- Ca3MgO4 [Pmmm], As substituting for O (site 2 of 3), 1 in 16: TM net spin moment of the cell 1 μB, largest spin moment on one atom 0.353 μB
- RbH4VO2F4 [C2/c], neutral H vacancy (site 2 of 2), 24-atom cell: r²SCAN+D3(BJ) net spin moment of the cell 3 μB, largest spin moment on one atom 1.574 μB
- manganese iron silicide MnFeSi [P3m1], V<sub>Mn</sub>[0] defect (8-fold site), 36-atom simulation cell: DFT-r2SCAN (remark: not the ground state; doubtful: the moment doesn't fit the electron count, so bands are partly filled on this k-mesh) net spin moment of the cell 11.16 μB, largest spin moment on one atom 3.042 μB
- Cs<sub>2</sub>Se<sub>2</sub>O<sub>5</sub> [P1], Sb<sub>Se</sub> defect (6-fold site), site fraction 1/6: DFT-PBEsol net spin moment of the cell 1 μB, largest spin moment on one atom 0.269 μB